Calculated properties

Q: What does DFT-HSE06 give for InGa3N3As in Cm (+3% (010) biaxial strain, out-of-plane dimension fixed)?
A: The density of states within about 0.2 eV of the Fermi energy is 0.050 states/eV per atom, the E_strain is 25.40 meV/atom and the mean in-plane normal stress in the tension-positive convention is 8.507 GPa.

Q: What does DFT-PBEsol give for Ta2NbWRu2 in Cmmm (uniaxial [001] strain of -3%)?
A: The density of states within about 0.2 eV of the Fermi energy is 0.701 states/eV per atom, the E_strain is 11.04 meV/atom and the axial stress under uniaxial loading (tensile positive) is -7.746 GPa.